Task: estimate the HSE06 with spin-orbit coupling where it matters, averaged at 300 K, over all directions result for MgAs2 (I4122).
Answer: average hole effective mass (HSE06) 0.41 m_0

Task: estimate the HSE06 result for ZnHfTa2O8 (P2).
Answer: mean atomic volume 11.6 A^3/atom

Task: estimate the r2SCAN+rVV10 result for SnGe4Si (P42/n).
Answer: heat of formation 0.12 eV per atom

Q: What does r2SCAN+D4 give for CdS2O6F2 (P-3)?
A: The heat of formation is -1.65 eV per atom.

Q: What does r²SCAN give for La2Y5Hf6N15 (C2/m)?
A: The mean atomic volume is 13.8 A^3/atom.

Q: What does r2SCAN+rVV10 give for zincblende BePo (F-43m)?
A: The mean atomic volume is 25.0 A^3/atom.

Q: What does r²SCAN give for H_i in NiPt3Si4 (Pmn21) (remark: in a cell of 16 atoms)?
A: The H–host binding energy for a single guest atom is -1.19 eV and the relaxation volume of one H interstitial is 5.6 Å^3.

Task: estimate the r²SCAN result for Re5PtB (Cmcm).
Answer: heat of formation -0.09 eV per atom

Q: What does r2SCAN+rVV10 give for the (100) facet of Rb2PdTe2 (Immm)?
A: The E_surf is 0.44 J m⁻².

Task: estimate the r²SCAN result for Ca2CdO3 (Cmcm).
Answer: heat of formation -2.49 eV per atom

Task: estimate the r²SCAN result for Co15IrPt56 (C2/m).
Answer: bulk modulus B0 250 GPa

Q: What does r2SCAN+rVV10 give for Pd2Te3S (P63/mmc) (no spin)?
A: The heat of formation is -0.30 eV per atom.

Q: What does r²SCAN give for DyRuB2 (Pnma)?
A: The heat of formation is -0.68 eV per atom.

Q: What does r²SCAN give for Ni2Cu49Ge6 (C2/m)?
A: The bulk modulus B0 is 159 GPa.

Q: What does r2SCAN+rVV10 give for MgCdTe2 (R-3m)?
A: The net magnetization is 0.00 Bohr magnetons per atom.

Q: What does RPBE against the same mixture relaxed again give for BaCu4Ag (Cmmm) (compare: mixture)?
A: The RPBE reaction energy for formation from the competing phases is 69 meV per atom.